Calculated properties

planar-constrained hexagonal h-AlN with 45.8% of the cations replaced by Sc, no applied stress, one SQS realization with cell contents Al26Sc22N48 by DFT (PBEsol) (remark: not checked against measurements) -> ΔE vs. wurtzite (B4) -4.6 meV per formula unit
amorphous mixed oxide of indium, gallium and zinc in the atomic proportions 1:3:2, Zn atom (bonded to 4 O; 3.88 Å from the defect) at interstitial H (charge -1; as a hydroxyl; nearest metals Zn at 2.5 Å, In at 2.7 Å, Ga at 2.8 Å, In at 2.8 Å and In at 3.0 Å) by LAK on r²SCAN geometries (remark: such values missed their lab check; a learned potential made the glass; metals trap two of the electrons, and in HSE06 such forms are almost never as stable as charge +1; includes a lasting rearrangement of the glass) -> ⁶⁷Zn quadrupolar coupling constant C_Q 17.3 MHz
Hf0.5Zr0.5O2:Sr (6.25 cat%) in the monoclinic P21/c phase with compensating V_O on 3.12% of sites, no applied stress, one SQS realization with cell contents Hf15Zr15Sr2O62 by DFT (PBEsol) (remark: not checked against measurements) -> energy difference from the polar Pca2_1 phase, E − E(Pca2_1) -30.4 meV per formula unit
the third transition state in the aqueous oxidation of the Si-Si bond of Si(SiH3)2F-SiH3 (a cluster model of silicon) by HO2⁻, 3 further explicit waters, etchant at 1 mol/L, multistep oxidation; at this point: Si-O forms and Si-O breaks by ωB97M-V/SMD//B3LYP-D4 -> Si(central)–Si(leaving) Wiberg index 0.93, central Si atomic charge (IAO) 0.52 e, partial charge on the leaving silicon from intrinsic atomic orbital analysis 0.50 e, bond order (Wiberg) of the nascent Si–O bond 0.08
Ir on Pt's site beside a vacancy of S in free-standing monolayer 1T-PtS2 by rev-vdW-DF2 (remark: such values missed their lab check) -> trap level Et − Ev (+/0) 0.08 eV, trap depth Ec − Et (+/0) 1.68 eV, CTL (+1/0) w.r.t. vacuum -6.48 eV, trap level Et − Ev (0/-) 1.05 eV, trap depth Ec − Et (0/-) 0.71 eV, CTL (0/-1) w.r.t. vacuum -5.52 eV
clean tungsten (110) surface, reaction [C4H10O3P]H* + Mo(NtBu)2(NMe2)2 → [C4H10O3P]Mo(NtBu)2(NMe2)* + HNMe2 (Mo(NtBu)2(NMe2)2 = bis(tert-butylimido)bis(dimethylamido)molybdenum) at a full inhibitor layer of butylphosphonic acid (bound by BuPO3H2 → PC4H10O3* + ½ H2; 5.4 per nm²), less one molecule per cell,, A = 1.48 nm², P = 10 Pa by transition-state theory on r²SCAN+rVV10 (remark: not checked against measurements; from a constrained structure, not a true saddle; other bonds change too; the reference layer relaxed to a lower form; the top may be a constrained point on the way into the layer; with estimated vibrations) -> Arrhenius activation energy of the surface reaction starting from the adsorbed state at 250 °C 0.80 eV, log10(A / s⁻¹) for the reaction from the adsorbed state at 250 °C 9.3, log10 of the first-order rate constant for reaction of the adsorbed species, in s⁻¹, at 250 °C 1.5, log10 γ (γ = reaction probability per collision) at 250 °C -12.6
alpha-Al2O3 (space group R-3c), Mg on Al's site, charge +1, spin 1, about C1 symmetry, nucleus: O with 3 Al at 1.84 to 1.92 Å and 1 Mg at 1.96 Å, 4.25 Å from the atom with the most spin by DD-PBE0 on HSE06 geometries -> ¹⁷O isotropic hyperfine coupling constant -5.94 MHz, A_dip(¹⁷O) (A∥ = A_iso + 2A_dip) -6.81 MHz, Voronoi spin population of the atom 0.074 electrons
TiO2 in the rutile structure, (110)-oriented film under -0.5% biaxial strain, space group Imma by DFT (PBEsol) (remark: not checked against measurements; its symmetry isn't settled; a negative frequency is imaginary) -> lowest optical phonon frequency at q = 0 (24-atom cell, no non-analytic correction) -14 cm^-1, highest zone-centre optical phonon frequency in the 24-atom cell without LO-TO splitting 803 cm^-1
free pair of neutral nitrogen and silicon atoms, lowest-lying state found, central collision (b = 0), energy in the centre-of-mass frame by scalar-relativistic CCSD(T) (remark: not checked against measurements) -> minimum approach distance at an energy of 1000 eV 0.3052 Å
HfO2 (space group Pca21), Ti on Hf's site, net spin 1 μB at charge +1 and 0 μB at charge 0 by DFT (r2SCAN) (remark: the same atoms are lower as another defect; one charge would lose its carrier to a band) -> configuration-coordinate difference ΔQ between the q = +1 and q = 0 equilibrium geometries 2.56 amu^½ Å, maximum atomic displacement between charge states +1 and 0 0.19 Å
perovskite-type GdScO3, monodomain Pnma crystal, T = 0 K, strain clamped at the stress-free state, pseudocubic axes with a ≤ b ≤ c by r²SCAN+rVV10 with PBEsol's Born charges and ε∞ -> static dielectric tensor component εaa 27.0, static dielectric constant along b 23.2, εc(0) 23.2
4H-SiC(0001), with one OH on each top Si atom, band of the torsion of CH3 bonded to Si (2 modes per cell) at the reacting site after the step O-H* + SiMe3(NMe2) → O-SiMe3* + HNMe2, 1.0 nm² cell by r²SCAN+rVV10 (remark: an idealized termination; the product may have lower forms; less sure, as it couples to atoms that were held) -> ω_harm (lowest mode of the band) 312 cm^-1, harmonic vibrational frequency of the band's highest mode 324 cm^-1
H interstitial in an amorphous In-Ga mixed oxide (In:Ga = 1:5 by moles of metal), 180-atom model no. 6 by HSE06 (relaxed in HSE06) + transition-state theory with r²SCAN prefactors (remark: a learned potential made the glass; the activation energy is too high, to judge by measurements) -> defect diffusivity at 100 °C in charge state +1, as log10(D in cm²/s) -22.0, defect diffusivity at 200 °C in charge state +1, as log10(D in cm²/s) -17.6, defect diffusivity at 300 °C in charge state +1, as log10(D in cm²/s) -14.8, defect diffusivity at 400 °C in charge state +1, as log10(D in cm²/s) -12.7
gaseous tetraisopropoxozirconium (Zr(OiPr)4), O atom (bonded to C and Zr; one of 4 alike), free molecule by HSE06 ΔSCF on r²SCAN+rVV10 geometries (remark: its lab check passed, but lacked some of these elements) -> O 1s XPS binding energy on the vacuum scale with single-line experimental calibration 536.27 eV, O 1s BE shift from O with 2 bonded H neighbors in H2O vapor -3.63 eV
single Pt atom on freestanding 1H-TaS2 monolayer with an S divacancy formed by removing the top and bottom S atoms of one column by RPBE on rev-vdW-DF2 geometries (remark: the same calculation in r2SCAN+rVV10 missed its lab check) -> E_bind at the most favourable binding site, free-atom reference, positive when bound 5.94 eV, saddle-point energy for permeation relative to the free atom -4.69 eV, energy at the most stable site relative to an adatom on the pristine sheet -2.86 eV, energy relative to an adatom on the pristine sheet at the transition state for passing through -1.61 eV
hydroxylated β-Ga2O3(010) with a terminal-OH coverage of 5.8 per nm² and a bridging-OH coverage of 5.8 per nm², reaction OH* + aniline → NHPh* + H2O (surface group's replacement), lateral cell area of 1.37 nm² by transition-state theory on ωB97M-V//r²SCAN+rVV10 (remark: not checked against measurements; a higher saddle may lie on the way; the barrier may be largely the molecule's release from another site; the products lie above the transition state) -> log10 of the rate coefficient in s⁻¹ for crossing the barrier out of the adsorbed state at 100 °C -0.5, log10 of the rate coefficient in s⁻¹ for crossing the barrier out of the adsorbed state at 200 °C 2.3, log10 of the rate coefficient in s⁻¹ for crossing the barrier out of the adsorbed state at 300 °C 4.2, log10 of the rate coefficient in s⁻¹ for crossing the barrier out of the adsorbed state at 400 °C 5.5